{"formula": "InTiZnZr", "sg": "P4mm", "xc": "DFT-r2SCAN", "number of 5s electrons per indium atom in filled states": 1.1, "occupied In 5s band centre relative to EF [eV]": -6.20, "number of 5p electrons per indium atom in filled states": 2.4, "occupied In 5p band centre relative to EF [eV]": -3.00}
{"formula": "EuAg4In8", "sg": "I4/mmm", "xc": "DFT-r2SCAN", "number of 5d electrons per europium atom in filled states": 1.8, "occupied Eu 5d band centre relative to EF [eV]": -2.74, "number of 4f electrons per europium atom in filled states": 6.9, "occupied Eu 4f band centre relative to EF [eV]": -0.56, "number of 4d electrons per silver atom in filled states": 9.8, "occupied Ag 4d band centre relative to EF [eV]": -5.47}
{"formula": "C8H12Cl4FeN6", "sg": "P-1", "xc": "r2SCAN+rVV10", "number of 3d electrons per iron atom in filled states": 6.1, "occupied Fe 3d band center relative to the valence band maximum [eV]": -3.65, "number of 2p electrons per carbon atom in filled states": 2.4, "occupied C 2p band center relative to the valence band maximum [eV]": -7.04, "number of 2p electrons per nitrogen atom in filled states": 3.4, "occupied N 2p band center relative to the valence band maximum [eV]": -7.10}
{"formula": "B2O6SiSr", "sg": "R-3", "xc": "DFT-r2SCAN", "number of 3p electrons per silicon atom in filled states": 1.0, "occupied Si 3p band center relative to the valence band maximum [eV]": -5.82, "number of 2p electrons per boron atom in filled states": 1.1, "occupied B 2p band center relative to the valence band maximum [eV]": -4.49, "number of 2p electrons per oxygen atom in filled states": 5.0, "occupied O 2p band center relative to the valence band maximum [eV]": -2.69}
{"formula": "AuInSn2", "sg": "Cmcm", "xc": "DFT-r2SCAN", "number of 5s electrons per tin atom in filled states": 1.6, "occupied Sn 5s band centre relative to EF [eV]": -6.84, "number of 5p electrons per tin atom in filled states": 2.5, "occupied Sn 5p band centre relative to EF [eV]": -3.21}
{"formula": "C10H5Cl4NS2", "sg": "P21", "xc": "r2SCAN+rVV10", "number of 2p electrons per carbon atom in filled states": 2.7, "occupied C 2p band center relative to the valence band maximum [eV]": -5.09, "number of 1s electrons per hydrogen atom in filled states": 0.7, "occupied H 1s band center relative to the valence band maximum [eV]": -6.17, "number of 2p electrons per nitrogen atom in filled states": 3.5, "occupied N 2p band center relative to the valence band maximum [eV]": -3.82}
{"formula": "Ga2PtZn8", "sg": "C2/m", "xc": "DFT-r2SCAN", "number of 5d electrons per platinum atom in filled states": 9.4, "occupied Pt 5d band centre relative to EF [eV]": -3.71, "number of 3d electrons per zinc atom in filled states": 10, "occupied Zn 3d band centre relative to EF [eV]": -7.77, "number of 4s electrons per gallium atom in filled states": 1.7, "occupied Ga 4s band centre relative to EF [eV]": -6.46}
{"formula": "MoNa2O8PYb", "sg": "Ibca", "xc": "DFT-r2SCAN", "number of 3p electrons per phosphorus atom in filled states": 1.0, "occupied P 3p band center relative to the valence band maximum [eV]": -5.11, "number of 2p electrons per oxygen atom in filled states": 4.9, "occupied O 2p band center relative to the valence band maximum [eV]": -2.31}
{"formula": "BaSe2", "sg": "Cm", "xc": "r2SCAN+rVV10", "number of 5p electrons per barium atom in filled states": 6.0, "occupied Ba 5p band center relative to the valence band maximum [eV]": -12.80, "number of 4p electrons per selenium atom in filled states": 4.8, "occupied Se 4p band center relative to the valence band maximum [eV]": -2.27}
{"formula": "C13H19NO2", "sg": "P-1", "xc": "r2SCAN+rVV10", "number of 2p electrons per nitrogen atom in filled states": 3.8, "occupied N 2p band center relative to the valence band maximum [eV]": -6.33}
{"formula": "CaY5", "sg": "Cm", "xc": "DFT-r2SCAN", "number of 4d electrons per yttrium atom in filled states": 2.1, "occupied Y 4d band centre relative to EF [eV]": -0.98}
{"formula": "La4CuSn8", "sg": "Pmm2", "xc": "DFT-r2SCAN", "number of 5d electrons per lanthanum atom in filled states": 2.2, "occupied La 5d band centre relative to EF [eV]": -1.87, "number of 4f electrons per lanthanum atom in filled states": 0.1, "occupied La 4f band centre relative to EF [eV]": -1.31, "number of 3d electrons per copper atom in filled states": 9.7, "occupied Cu 3d band centre relative to EF [eV]": -3.39}
{"formula": "As3LaRh4", "sg": "P4/mmm", "xc": "DFT-r2SCAN", "number of 4s electrons per arsenic atom in filled states": 1.5, "occupied As 4s band centre relative to EF [eV]": -12.35, "number of 4p electrons per arsenic atom in filled states": 3.4, "occupied As 4p band centre relative to EF [eV]": -4.83}
{"formula": "SrRh3Cu2", "sg": "P6/mmm", "xc": "DFT-r2SCAN", "number of 4d electrons per rhodium atom in filled states": 8.4, "occupied Rh 4d band centre relative to EF [eV]": -2.21, "number of 3d electrons per copper atom in filled states": 9.7, "occupied Cu 3d band centre relative to EF [eV]": -2.81}
{"formula": "Sc2Zr3Ni4", "sg": "P21/c", "xc": "DFT-r2SCAN", "number of 3d electrons per scandium atom in filled states": 1.8, "occupied Sc 3d band centre relative to EF [eV]": -1.77, "number of 4d electrons per zirconium atom in filled states": 3.2, "occupied Zr 4d band centre relative to EF [eV]": -2.16, "number of 3d electrons per nickel atom in filled states": 8.8, "occupied Ni 3d band centre relative to EF [eV]": -2.31}
{"formula": "Sc6Ni5Ga", "sg": "Cmmm", "xc": "DFT-r2SCAN", "number of 3d electrons per scandium atom in filled states": 1.9, "occupied Sc 3d band centre relative to EF [eV]": -2.11, "number of 3d electrons per nickel atom in filled states": 8.9, "occupied Ni 3d band centre relative to EF [eV]": -2.04, "number of 4s electrons per gallium atom in filled states": 1.3, "occupied Ga 4s band centre relative to EF [eV]": -6.83}
{"formula": "CaCuO3Sr", "sg": "C2/m", "xc": "r2SCAN+U", "number of 3d electrons per copper atom in filled states": 9.3, "occupied Cu 3d band center relative to the valence band maximum [eV]": -4.03, "number of 2p electrons per oxygen atom in filled states": 5.3, "occupied O 2p band center relative to the valence band maximum [eV]": -2.27}
{"formula": "AsGe3Ir4Sr2", "sg": "P-4m2", "xc": "DFT-r2SCAN", "number of 4s electrons per arsenic atom in filled states": 1.6, "occupied As 4s band centre relative to EF [eV]": -12.02, "number of 4p electrons per arsenic atom in filled states": 3.5, "occupied As 4p band centre relative to EF [eV]": -4.50}
{"formula": "K5Pr4Si4O16F", "sg": "I-4", "xc": "DFT-r2SCAN", "number of 2p electrons per oxygen atom in filled states": 5.1, "occupied O 2p band center relative to the valence band maximum [eV]": -1.74, "number of 2p electrons per fluorine atom in filled states": 5.6, "occupied F 2p band center relative to the valence band maximum [eV]": -2.99}
{"formula": "Ca2Au2Ga", "sg": "Immm", "xc": "DFT-r2SCAN", "number of 5d electrons per gold atom in filled states": 9.7, "occupied Au 5d band centre relative to EF [eV]": -4.97, "number of 4s electrons per gallium atom in filled states": 1.6, "occupied Ga 4s band centre relative to EF [eV]": -6.16, "number of 4p electrons per gallium atom in filled states": 3.1, "occupied Ga 4p band centre relative to EF [eV]": -2.34}
{"formula": "CeSe3Yb", "sg": "Cmcm", "xc": "r2SCAN+rVV10", "number of 4p electrons per selenium atom in filled states": 4.5, "occupied Se 4p band centre relative to EF [eV]": -2.30}
{"formula": "Sr3Zn2Sn3", "sg": "Cmcm", "xc": "DFT-r2SCAN", "number of 3d electrons per zinc atom in filled states": 10, "occupied Zn 3d band centre relative to EF [eV]": -7.78, "number of 5s electrons per tin atom in filled states": 1.7, "occupied Sn 5s band centre relative to EF [eV]": -7.58, "number of 5p electrons per tin atom in filled states": 3.9, "occupied Sn 5p band centre relative to EF [eV]": -2.33}
{"formula": "LaPt2B", "sg": "P6222", "xc": "DFT-r2SCAN", "number of 2p electrons per boron atom in filled states": 2.5, "occupied B 2p band centre relative to EF [eV]": -4.35}
{"formula": "AsPd8S2", "sg": "C2/m", "xc": "DFT-r2SCAN", "number of 4d electrons per palladium atom in filled states": 9.2, "occupied Pd 4d band centre relative to EF [eV]": -2.98, "number of 4s electrons per arsenic atom in filled states": 1.6, "occupied As 4s band centre relative to EF [eV]": -12.18, "number of 4p electrons per arsenic atom in filled states": 3.4, "occupied As 4p band centre relative to EF [eV]": -5.07}